DFT results

crystal & case & method & minimum Sn–Sn distance within the cluster [Å] & min. distance to a surface nitrogen atom [Å] & Q_Bader of the cluster [e] & Σm_Hirshfeld over the cluster atoms (spin only) [Bohr magnetons] & binding energy of the cluster to the surface, relative to the free cluster in the same frozen geometry (positive if bound) [eV] \\
\hline
adsorbed tin cluster of 6 atoms on clean ZrN(100) & lowest-energy non-flat-lying structure & r2SCAN+rVV10 & 2.81 & 2.24 & -1.26 & 0.0 & 11.53 \\